an adatom of vanadium on free-standing monolayer 2H-MoS2 was studied in HSE06 (remark: a hybrid suits the metal reservoir poorly; not checked against measurements), where its formation energy when neutral (from bcc V) equals 1.97 eV.
defect complex of an oxygen vacancy and an added hydrogen atom near the a-Hf₀.₅Zr₀.₅O₂/a-SiO₂ heterointerface (1.2 Å into the amorphous Hf0.5Zr0.5O2 from interface 1) was studied in r²SCAN (remark: one site in one model; the passivant doesn't stay bonded at the defect; this method missed its lab check), where its O-H bond length (charge state +3) equals 0.973 Å, its harmonic O-H stretch wavenumber (charge state +3) equals 3659 cm-1, its anharmonic O-H stretch wavenumber (charge state +3) equals 3490 cm-1, its harmonic O-D stretch wavenumber (charge state +3) equals 2664 cm-1 and its anharmonic O-D stretch wavenumber (charge state +3) equals 2573 cm-1.
Within HSE06 on r2SCAN+rVV10 geometries, cation-codoped polar orthorhombic HfO₂ containing Mg (6.25% of cation sites) and Nb (12.5% of cation sites) (stress-free, one quasi-random Hf26Nb4Mg2O64 cell) (remark: not checked against measurements) is found to have a calculated band gap (counting any defect levels) of 4.30 eV.
2H-MoSe₂ (P63/mmc) with a substitutional Te_Se density of 6.7×10²⁰ cm⁻³ (2.08% of the Se sublattice) (bulk layered crystal, periodic array of neutral dopants, at the undoped r2SCAN+rVV10 lattice, no spin-orbit coupling) was studied in r2SCAN on r2SCAN+rVV10 geometries (remark: not checked against measurements), where its band velocity relative to the undoped band's (corrected for the array's band folding, conduction band, at the level that one electron per dopant would reach) equals 1.02, its spectral weight kept by the unfolded band (conduction band, at the level that one electron per dopant would reach) equals 99 %, its share of the band on Te (conduction band, at the level that one electron per dopant would reach) equals 1.0 % and its share of the band on the replaced atom before doping (conduction band, at the level that one electron per dopant would reach) equals 0.5 %.